Calculated properties

With r²SCAN+rVV10, we obtain for the (111) facet of cadmium niobium oxide Cd2Nb2O7 in Fd-3m a γ_surf of 1.44 J/m².
With r2SCAN, we obtain for KZn4Sb3O12 in R3 a density of 5.69 g cm⁻³, a signed distance to the hull of all other phases (positive above) of -17 meV/atom and a cohesive energy Ec of 4.10 eV atom⁻¹.
Calculations on the lutetium cobalt boride LuCoB4 in Pbam with r2SCAN yield a density of 8.51 g cm⁻³, a signed distance to the hull of all other phases (positive above) of -57 meV/atom, a cohesive energy Ec of 6.27 eV atom⁻¹ and an electronic DOS g(EF) of 0.29 per eV per atom.
Calculations on ordered Hg0.25Cd0.75Te in P-43m with the study of doping limits (r²SCAN+rVV10, against HSE06's band edges) yield an n-type Fermi-level limit below EC of -0.129 eV and a p-type Fermi level limit above Ev of -0.15 eV.